DFT results

[transition-state theory on optB88-vdW//r2SCAN+rVV10] amorphous Al2O3 film surface with an areal OH density of 7.2/nm², reaction O-H* + Hf(OtBu)4 → O-Hf(OtBu)3* + tBuOH (Hf(OtBu)4 = tetrakis(tert-butoxo)hafnium), 2.22 nm² slab cell, gas phase at 10 Pa (remark: r2SCAN+rVV10 missed its lab check on sticking probabilities; an approximate top, which may be no true saddle; one patch of a glass that a learned potential made; other bonds change too; the slab has a lower form): log10 of the backward rate constant (s⁻¹) at 250 °C = 10.2, lg of the reactive collision probability at the surface at 250 °C = 0.0
[transition-state theory on optB88-vdW//r2SCAN+rVV10] bare TiN(100), reaction Ru(C6H6)(chd) → Ru(chd)* + C6H6* (and then C6H6 leaves to the gas; Ru(C6H6)(chd) = (benzene)(1,3-cyclohexadiene)ruthenium), 1.16 nm² cell, gas at 10 Pa (remark: r2SCAN+rVV10 missed its lab check on sticking probabilities; a higher saddle may lie on the way): log10 of the backward rate constant (s⁻¹) at 250 °C = 3.1, lg of the reactive collision probability at the surface at 250 °C = 0.0
[transition-state theory on ωB97M-V//r2SCAN+rVV10] amorphous Si3N4 with 4.3×10¹⁴ cm⁻² NH2 and 4.3×10¹⁴ cm⁻² NH, reaction N-H* + SiMe3Cl → N-SiMe3* + HCl (SiMe3Cl = chlorotrimethylsilane), 1.16 nm² slab cell, gas phase at 10 Pa (remark: r2SCAN+rVV10 missed its lab check on sticking probabilities; its edge-sharing tetrahedra may be unusually reactive; one patch of a glass that a learned potential made; the adsorbed by-product has given its proton to another atom; the slab has a lower form): log10 of the backward rate constant (s⁻¹) at 250 °C = 1.0
[transition-state theory on optB88-vdW//r2SCAN+rVV10] clean W(110), reaction HfCp(NMe2)3 → C11H22HfN3* + H* (by C-H scission; HfCp(NMe2)3 = (cyclopentadienyl)tris(dimethylamido)hafnium) at a full inhibitor layer of C6H6 (bound by C6H6 → C6H5* + ½ H2; 2.7 per nm²), 1.48 nm² slab cell, gas phase at 10 Pa (remark: not checked against measurements; a product has no bond to the surface, and might desorb; with estimated vibrations): log10 of the backward rate constant (s⁻¹) at 250 °C = 8.0
[transition-state theory on optB88-vdW//r2SCAN+rVV10] clean Ru(0001), reaction CCTBA → C12H9Co2O6* + H* (by C-H scission; CCTBA = dicobalt hexacarbonyl tert-butylacetylene), 1.01 nm² slab cell, gas phase at 10 Pa (remark: r2SCAN+rVV10 missed its lab check on sticking probabilities): log10 of the backward rate constant (s⁻¹) at 250 °C = 6.0, lg of the reactive collision probability at the surface at 250 °C = 0.0
[transition-state theory on ωB97M-V//r2SCAN+rVV10] amorphous HfO2 film surface with an areal OH density of 6.7/nm², reaction WCl5 → WCl4* + Cl*, 1.19 nm² slab cell, gas phase at 10 Pa (remark: r2SCAN+rVV10 missed its lab check on sticking probabilities; a higher saddle may lie on the way; one patch of a glass that a learned potential made; other bonds change too): log10 of the backward rate constant (s⁻¹) at 250 °C = 2.7
[transition-state theory on rev-vdW-DF2//r2SCAN+rVV10] amorphous Ta2O5 film surface with an areal OH density of 4.7/nm², reaction O-H* + Hf(NMe2)4 → O-Hf(NMe2)3* + HNMe2 (Hf(NMe2)4 = tetrakis(dimethylamido)hafnium) at a full inhibitor layer of acetic acid (bound by AcOH + OH* → C2H3O2* + H2O; 3.9 per nm²), less one molecule per cell,, 1.27 nm² slab cell, gas phase at 10 Pa (remark: not checked against measurements; from a constrained structure, not a true saddle; one patch of a glass that a learned potential made; the slab has a lower form; with estimated vibrations): log10 of the backward rate constant (s⁻¹) at 250 °C = 7.0, lg of the reactive collision probability at the surface at 250 °C = -0.6
[transition-state theory on optB88-vdW//r2SCAN+rVV10] clean Pt(111), reaction MoO2Cl2 → MoO2Cl* + Cl* at a full inhibitor layer of aniline (bound by aniline → aniline*; 1.8 per nm²), 1.67 nm² slab cell, gas phase at 10 Pa (remark: not checked against measurements; an unconfirmed saddle; with estimated vibrations): log10 of the backward rate constant (s⁻¹) at 400 °C = 10.5, lg(rf / s⁻¹) per site, reverse reaction excluded, T = 400 °C = 4.2
[transition-state theory on r2SCAN+rVV10] amorphous SiO2 film surface with an areal OH density of 4.1/nm², reaction [C4H9O3P]H* + HfCl4 → [C4H9O3P]HfCl3* + HCl at a full inhibitor layer of butylphosphonic acid (bound by BuPO3H2 + OH* → PC4H10O3* + H2O; 3.4 per nm²), 1.45 nm² slab cell, gas phase at 10 Pa (remark: not checked against measurements; a chelated product may be lower; an unconfirmed saddle; one patch of a glass that a learned potential made; the slab has a lower form; with estimated vibrations): log10 of the backward rate constant (s⁻¹) at 250 °C = 11.9
[transition-state theory on r2SCAN+rVV10] bare (010) surface plane of NiSi (Pnma indexing, shortest cell edge along b), reaction RuO4 → RuO3* + O*, 1.13 nm² slab cell, gas phase at 10 Pa (remark: this method missed its lab check on sticking probabilities; a higher saddle may lie on the way; a structure isn't fully relaxed; other bonds change too; the slab has a lower form): log10 of the backward rate constant (s⁻¹) at 250 °C = 0.1, lg of the reactive collision probability at the surface at 250 °C = 0.0
[transition-state theory on ωB97M-V//r2SCAN+rVV10] hydroxylated monoclinic ZrO2(-111), with 4.5 bridging OH per nm², reaction O-H* + SiMe3(NMe2) → O-SiMe3* + HNMe2 (SiMe3(NMe2) = (dimethylamino)trimethylsilane), 1.33 nm² cell, gas at 10 Pa (remark: r2SCAN+rVV10 missed its lab check on sticking probabilities): log10 of the backward rate constant (s⁻¹) at 250 °C = -1.5, lg of the reactive collision probability at the surface at 250 °C = -5.1
[transition-state theory on rev-vdW-DF2//r2SCAN+rVV10] bare Cu(111), reaction Hf(NEtMe)4 → Hf(NEtMe)3* + NEtMe* (Hf(NEtMe)4 = tetrakis(ethylmethylamido)hafnium) at a full inhibitor layer of ethanol (bound by EtOH → C2H5O* + ½ H2; 4.7 per nm²), less one molecule per cell,, 1.48 nm² cell, gas at 10 Pa (remark: not checked against measurements; a product has no bond to the surface, and might desorb; from a constrained structure, not a true saddle; includes a rearrangement of the surface; the inhibitors move aside, over an unknown barrier; with estimated vibrations): log10 of the backward rate constant (s⁻¹) at 250 °C = 1.9
[transition-state theory on rev-vdW-DF2//r2SCAN+rVV10] clean Mo(110), reaction Hf(NMe2)4 → C8H23HfN4* + H* (by C-H scission; Hf(NMe2)4 = tetrakis(dimethylamido)hafnium) at a full inhibitor layer of acetic acid (bound by AcOH → C2H3O* + O* + ½ H2; 3.9 per nm²), 1.54 nm² slab cell, gas phase at 10 Pa (remark: not checked against measurements; a product has no bond to the surface, and might desorb; with estimated vibrations): log10 of the backward rate constant (s⁻¹) at 250 °C = 8.3
[transition-state theory on ωB97M-V//r2SCAN+rVV10] a-Si2N2O with mixed termination (1.7 NH2 + 3.4 OH + 3.4 NH per nm²), reaction O-H* + HfCl4 → O-HfCl3* + HCl, 1.18 nm² slab cell, gas phase at 10 Pa (remark: r2SCAN+rVV10 missed its lab check on sticking probabilities; its edge-sharing tetrahedra may be unusually reactive; one patch of a glass that a learned potential made; the adsorbed by-product has given its proton to another atom; the saddle may be that of another motion; the slab has a lower form): log10 of the backward rate constant (s⁻¹) at 250 °C = 10.9
[transition-state theory on r2SCAN+rVV10] bare (001) face of TiSi2 in the C54 structure (Strukturbericht notation), reaction MoCl5 → MoCl4* + Cl* at a full inhibitor layer of (dimethylamino)trimethylsilane (bound by SiMe3(NMe2) → SiC3H9* + C2H6N*; 1.3 per nm²), 1.57 nm² slab cell, gas phase at 10 Pa (remark: not checked against measurements; from a constrained structure, not a true saddle; other bonds change too; the slab has a lower form; with estimated vibrations): log10 of the backward rate constant (s⁻¹) at 400 °C = 4.5